Within GGA-PBEsol, orthorhombic FeNi₅ (space group No. 65) is found to have a largest Fe–ligand distance in the first coordination shell of 2.463 angstrom.

Within GGA-PBEsol, orthorhombic Fe₃Co₃Pt₂ (space group No. 69) (-2.25% biaxial strain in the (010) plane) is found to have a largest Fe–ligand distance in the first coordination shell of 2.584 angstrom and a strain perpendicular to the (010) plane of 2.662 %.

Within r2SCAN meta-GGA, monoclinic Ti₃NbFe (space group No. 12) (at 6 GPa) is found to have a largest Fe–ligand distance in the first coordination shell of 2.580 angstrom and a (V − V_0)/V_0 of -3.695 %.

Within GGA-PBEsol, MnFe5CoNi (space group Immm) (-1.5% biaxial strain in the (001) plane) is found to have a largest Fe–ligand distance in the first coordination shell of 2.417 angstrom and a strain perpendicular to the (001) plane of 2.048 %.